amorphous InGaZnO4 cooled from the melt at 270 K/ps, O atom (bonded to 2 In and 2 Ga; 2.66 Å from the defect) at an O vacancy holding one H (charge +1; as H on metal; the missing O was bonded to 2 In and 2 Ga; nearest metals Ga at 1.8 Å, In at 2.1 Å, Ga at 2.3 Å, In at 2.5 Å and In at 3.6 Å) / DFT-r2SCAN (remark: such values missed their lab check; a learned potential made the glass) / oxygen-17 quadrupolar coupling C_Q 4.19 MHz / quadrupole asymmetry parameter η 0.55
SiO2 on Si(001) (model 2), Si dangling bond (backed by three Si, a centre of the Pb family) (charge -1; 1.2 Å into the Si from the interface; nearest its centre are Si at 0.0 Å, Si at 2.3 Å and Si at 2.3 Å) in a stack / PBEsol on HSE06 geometries (remark: atoms' shifts narrowly missed their lab check; one small model of the interface) / change in initial-state Si 2p binding energy caused by the defect at one atom 0.0 Å from its centre -0.93 eV / defect-induced initial-state Si 2p binding-energy shift averaged over 2 atoms 2.3 Å from the defect center (lower-valued of 2 site types at that distance) -0.54 eV / defect-induced chemical shift of the silicon 2p binding energy (initial state, one atom, higher-valued of 2 environments at 2.3 Å from the defect centre) -0.46 eV / change in initial-state O 1s binding energy caused by the defect at one atom 3.2 Å from its centre -0.61 eV / change in initial-state Si 2p binding energy caused by the defect at one atom 3.2 Å from its centre -0.43 eV / change in initial-state Si 2p binding energy caused by the defect at one atom 3.3 Å from its centre -0.40 eV
isolated neutral Pt–Pt atom pair, lowest-energy state found, with respect to the isolated atoms / scalar-relativistic CCSD(T) (remark: not checked against measurements; lacks spin-orbit coupling, which matters here) / interaction energy at a separation of 2 Å -1.249 eV / interaction energy at a separation of 2.2 Å -2.907 eV
clean NiSi(010) (Pnma setting, b the shortest axis), surface Si atom (bonded to 4 Ni and Si, and to C of the adsorbate; level with the adsorbate-free surface's top heavy atom) beside reacted MgCp2 (split into C5H5Mg (on Ni) and C5H5 (on Ni and Si)), at a coverage of 0.89/nm² / r²SCAN+rVV10 (remark: the thin slab distorts; the surface is metastable, as it has a lower form; other products may be lower) / min. Si-Ni bond distance 2.30 Å / max. Si-Ni bond distance 2.62 Å / bonded Si–Si distance 2.45 Å / Si(surface)-C(adsorbate) bond distance 1.92 Å
CuAl2 in I4/mcm, substrate-free layer, 1.13 nm thick, parallel to the (110) plane, atomic layers: 11, termination: Al on Cu (both surfaces), as-cut outer layer spacing: 0.77 Å / RPBE on rescaled r²SCAN geometries (remark: this method missed its lab check on elements' work functions) / workfunction ϕ 4.14 eV
CoSi in P2_13, exactly stoichiometric / PBEsol + transition-state theory with r²SCAN vibrations (remark: the same calculation in r2SCAN missed its lab check on diffusion in compounds; a lower path may exist) / local Arrhenius slope −kB ∂ln D/∂(1/T) at 300 °C for net-transport, non-tracer D of whole formula units 4.28 eV / log10 of the mass-transport (not tracer) diffusion coefficient of whole formula units in cm²/s at 100 °C -58.2 / log10 of the mass-transport (not tracer) diffusion coefficient of whole formula units in cm²/s at 300 °C -38.1 / log10 of the mass-transport (not tracer) diffusion coefficient of whole formula units in cm²/s at 400 °C -32.5
amorphous In-Ga-Zn oxide (In:Ga:Zn = 1:3:2), Zn atom (bonded to 4 O; 3.48 Å from the defect) at an O vacancy (charge 0; the missing O was bonded to 3 In and 1 Ga; nearest metals Ga at 1.7 Å, In at 2.2 Å, In at 2.5 Å, In at 2.6 Å and Zn at 3.1 Å) / DFT-r2SCAN (remark: such values missed their lab check; a learned potential made the glass) / C_Q(⁶⁷Zn) 27.6 MHz / quadrupole asymmetry parameter η 0.61
the gas-phase reaction MoOF3 → MoF3 + O / ωB97M-V//PBE0-D3(BJ) in PySCF (remark: not checked against measurements) / molar enthalpy of reaction at 298 K 566.9 kJ/mol
gaseous AlCp, partial pressure 10 Pa in 100 Pa of N2 / unimolecular rate theory on r²SCAN-D4//PBE0-D3(BJ) (remark: the same calculation in ωB97M-V missed its lab check on main-group rates) / log k upper limit (base 10, k in s⁻¹) for total one-step unimolecular decomposition at 100 °C -35.5 / log k upper limit (base 10, k in s⁻¹) for total one-step unimolecular decomposition at 200 °C -24.2 / log k upper limit (base 10, k in s⁻¹) for total one-step unimolecular decomposition at 300 °C -16.8 / log k upper limit (base 10, k in s⁻¹) for total one-step unimolecular decomposition at 400 °C -11.7 / temperature giving an upper bound of 0.01 s⁻¹ on the total first-order rate constant for one-step unimolecular decomposition 730 °C
gas-phase reaction CHF3 → CHF2 + F / a collision-limit estimate on PBE0-D3(BJ) (remark: not checked against measurements) / upper-limit estimate of log10(k∞ / s⁻¹) at T = 200 °C -38.6 / upper-limit estimate of log10(k∞ / s⁻¹) at T = 300 °C -28.7 / upper-limit estimate of log10(k∞ / s⁻¹) at T = 400 °C -21.8
gas-phase reaction NiCl2 + H2 → NiHCl + HCl / ωB97M-V / magnitude of the imaginary vibrational frequency at the first-order saddle point 582 cm^-1 / internuclear distance of the partially broken H-H bond in the activated complex 1.362 Å / Ni···Cl separation in the TS structure for the bond undergoing scission 2.421 Å / dTS(Cl-H), forming bond 1.403 Å / dTS(Ni-H), forming bond 1.570 Å
bare Rh(111) surface, surface Rh atom (bonded to 9 Rh, and to O of the adsorbate; 0.1 Å above the adsorbate-free surface's top heavy atom) beside intact adsorbed EtOH, at a coverage of 1.01/nm² / RPBE ΔSCF on r²SCAN+rVV10 geometries / rhodium 3d5/2 electron binding energy below the Fermi level after calibration against a single experimental peak 306.99 eV / Rh 3d5/2 relative binding energy (substrate line set to zero) -0.23 eV
gas-phase dissociative electron attachment e⁻ + ZnMe(SH) → ZnMe + SH⁻ / CCSD(T)//ωB97X-D3(BJ) (remark: not checked against measurements) / thermodynamic threshold energy at 0 K 1.53 eV
Li2Sr3 in P4_2/mnm, r2SCAN lattice parameters and atomic positions / PBEsol + Boltzmann transport with a constant mean free path (remark: the same calculation in r2SCAN missed its lab check; the structure isn't fully relaxed; the mean Hall coefficient's sign depends on the scattering that is assumed) / apparent carrier concentration from the magnitude of the mean Hall coefficient at 295 K 1.74 ×10²² cm⁻³ / Hall-effect mobility at 295 K per nm of carrier mean free path 1.00 cm²/(V s)
free-standing (111) slab of nonpolar orthorhombic (Pbcn) ZrO2 with 5 cation layers, indexing cell: 5.0 × 5.6 × 5.2 Å, adsorbates: none / r²SCAN+rVV10 (remark: not checked against measurements; the Pbcn crystal isn't quite a minimum; it may have no barrier to the lower form; only metastable) / surface stress fxx (x along the 7.22 Å cell edge, tensile > 0) 2.13 N/m / surface stress f⊥ (perpendicular to the 7.22 Å cell edge, positive for tension) 1.67 N/m / magnitude of the surface stress fxy (x along the 7.22 Å cell edge) 0.34 N/m
TiN(100) (clean surface), MoO2Cl2 adsorbed on a full inhibitor layer of CF3COOH (bound by CF3COOH → C2O2F3* + ½ H2; 5.6 per nm²), less one molecule per cell,, lateral cell area 1.78 nm², under 10 Pa of gas / transition-state theory on r²SCAN+rVV10 (remark: not checked against measurements; with estimated vibrations) / log10 of the equilibrium fractional coverage of the molecular (non-dissociated) precursor state at 400 °C, ignoring its reactions -0.2
GaAs, arsenic-site vacancy (V_As), charge 0, spin 1/2, about Cs symmetry, nucleus: Ga with 3 As at 2.48 to 2.49 Å, with the most spin / r²SCAN on HSE06 geometries (remark: this charge is never the stable one; the isotropic part lacks core polarization; in a test radical the isotropic part was over 25% off the all-electron value) / A_iso(⁶⁹Ga) 2007 MHz / dipolar hyperfine coupling T(⁶⁹Ga) (A∥ = A_iso + 2T) 70.9 MHz
interstitial O near the interface of amorphous SiO2 on amorphous InGaZnO4, 3.0 Å into the amorphous InGaZnO4 from interface 2, bonded to 1 In + 1 O at charge +1, bonded to 3 In at charge -2 / DFT-HSE06 (remark: one site in one model; a metastable level; not converged with the cell's size; its depth differs with its charge; this method missed its lab check) / thermodynamic charge-state transition energy (-1/-2) measured from the valence band top of amorphous InGaZnO4 1.51 eV / depth of the (-1/-2) defect level below the conduction band edge of amorphous InGaZnO4 1.11 eV / thermodynamic charge-state transition energy (-1/-2) measured from the valence band top of amorphous SiO2 2.68 eV / depth of the (-1/-2) defect level below the conduction band edge of amorphous SiO2 4.79 eV
amorphous In-Ga-Zn oxide (In:Ga:Zn = 2:2:1), In atom (neighbours O at 2.02, 2.09, 2.21, 2.30, 2.32 and 2.34 Å; nearest metal Ga at 3.04 Å; 2.71 Å from the defect) at interstitial H (charge +1; as a hydroxyl; nearest metals In at 2.3 Å, In at 2.6 Å, In at 2.7 Å, In at 2.7 Å and Ga at 3.0 Å) / HSE06 on r²SCAN geometries (remark: such values missed their lab check, which had only other elements; a learned potential made the glass; includes a lasting rearrangement of the glass) / nuclear quadrupole interaction constant C_Q(¹¹⁵In) -389 MHz / quadrupole asymmetry parameter η 0.33
Cl atom loss from gaseous SiHClBr2 to form SiHBr2 / r²SCAN-D4//ωB97X-D3(BJ) (remark: not checked against measurements) / bond dissociation energy (BDE) at 0 K 4.49 eV
clean Mo(110) surface versus an a-SiO2 surface with 4.1 OH groups per nm², initial uptake of MoCl5 after the inhibitor pyridine (100 Pa; a layer with a one-molecule gap in each cell wherever it stays), at 10 Pa precursor / transition-state theory on rev-vdW-DF2//r²SCAN+rVV10 (no better than guessing on published processes) (remark: this method missed its lab check on sticking probabilities; first steps on ideal surfaces, not a film's selectivity; one patch of a glass that a learned potential made; the limits are for a further step that takes 1 s or no time; the slab has a lower form; this approach missed its lab check on selectivity; uptake on Mo(110) may be too high; uptake on SiO2 may be too low) / lower bound on the orders of magnitude by which uptake is faster on Mo(110) than on SiO2 at 550 °C -0.1 / upper limit of log10 of the uptake rate on Mo(110) over that on SiO2 at 550 °C 2.8
free-standing (01-11) film of 4 cation layers cut from hexagonal (P-3m1) La2O3, indexing cell: 3.9 × 3.9 × 6.1 Å, adsorbates: none / r²SCAN+rVV10 (remark: this method missed its lab check) / interlayer relaxation between cation layers 1 and 2 relative to the bulk (numbered from the surface, averaged over both faces) -1.6 % / interlayer relaxation between cation layers 2 and 3 relative to the bulk (numbered from the surface, averaged over both faces) 1.6 %
Si in place of Hf at the 180° domain wall on (010) in polar orthorhombic (Pca21) HfO2, with the tetragonal pattern kept and the polar layers in register, at -1% biaxial strain across the polar axis, charge 0, defect at (0, 0, 0) of the non-polar parent's cell, one defect per 53 Å² of wall, wall moving with oxygen staying in its cation tetrahedron / PBEsol on r²SCAN+rVV10 geometries (remark: not checked against measurements) / pristine-wall migration barrier for the same area of wall 0.182 eV
loss of neutral NH3 on electron ionization of gas-phase Si(NH3) to leave Si⁺ and 2 free electrons / PBE0-D3(BJ)//ωB97X-D3(BJ) (remark: not checked against measurements) / thermodynamic threshold energy at 0 K 9.28 eV
Si(100)-(2×1) slab with one NH2 at the same end of every dimer in a row and one H at the opposite end, Cl atom (bonded to Zr; one of 4 alike) of intact adsorbed ZrCl4, at a coverage of 0.85/nm² / HSE06 ΔSCF on r²SCAN+rVV10 geometries (remark: its lab check passed, but had no case like this) / Cl 2p3/2 BE (vs. E_vac of the adsorbate-free surface, one-point calibration to experiment) 202.68 eV
breaking of the Ge-Si bond in a cluster model of SiGe, GeF3-SiH3, on reaction with HF in the aqueous phase, 3 additional explicit water molecules, 1 M etchant, associative mechanism / r²SCAN-D4/SMD//B3LYP-D4 (remark: this method missed its lab check; ωB97M-V's barriers for Ge and SiGe are far above those from measured etch rates) / largest free energy barrier at 25 °C measured from the reactants or any preceding minimum 151.0 kJ/mol / log10 of the Eyring rate constant per bond (s⁻¹) at 25 °C and 1 M etchant -13.7
tetragonal (P42/nmc) HfO2 with Y on 12.5% of the cation sites and compensating vacancies on 3.12% of the O sites, with the dopants filling adjacent cation planes in turn, normal to the polar phase's a axis, variable-cell relaxation to zero stress, Hf28Y4O62 supercell / DFT-r2SCAN (remark: not checked against measurements; the tetragonal cell is distorted, and is tetragonal only on average) / orientationally averaged ε∞ 4.59
C at the coincidence interface between Cu(111) and bilayer graphene, solute coverage of one atom per 0.66 nm², surface unit cells matched 12:13, relative rotation 16.1°, -1.5% and -1.5% strain on graphene / r²SCAN+rVV10 (remark: the same calculation in r2SCAN missed its lab check; an idealized interface, with no sites tried inside the graphene; may not be fully relaxed) / Rice-Wang strengthening energy per solute atom (negative if embrittling) with the solute on the graphene fracture surface 4.30 eV / change in the work of separation per area (solute on the graphene fracture surface) 1.05 J/m²
(101) surface of α-cristobalite SiO2 with 4.9 Q³ silanols per nm², reaction O-SiH(NMe2)2* + OH → O-Si(NMe2)2* + H2O (hydrogen abstraction by a radical; following O-H* + SiH(NMe2)3 → O-SiH(NMe2)2* + HNMe2; the grafted Si is bonded to one O of the surface), lateral cell size 1.63 nm² / r²SCAN+rVV10 / zero-point contribution to the reaction energy, with reactants and products each at infinite separation 0.09 eV
HCO* dissociation to CH* + O* at the (110) surface of tungsten / rev-vdW-DF2 (remark: not checked against measurements) / ΔE_rxn (species adsorbed separately) -1.98 eV
gas-phase reaction SeCl(SH) → SeCl + SH / ωB97M(2)//PBE0-D3(BJ) (remark: not checked against measurements) / ΔH_diss(298 K) of the bond 237.7 kJ/mol
orthorhombic (Pca2_1) Hf0.5Zr0.5O2(111) ferroelectric capacitor with Ru(0001) electrodes at zero bias, 6 cation planes thick, ordered alloy, at +1% biaxial strain, hcp Ru strained to fit the film, abrupt single-domain model, polarization counted from cubic fluorite / LDA on r²SCAN+rVV10 geometries (remark: the same calculation in HSE06 missed its lab check) / conduction-band offset from the electrode Fermi level (P away from the interface) 1.50 eV / EC − EF at the interface that the polarisation points towards 1.68 eV / depth of the valence-band maximum below the electrode Fermi level (P away from the interface) 2.43 eV / p-type Schottky barrier with polarisation pointing towards the interface 2.25 eV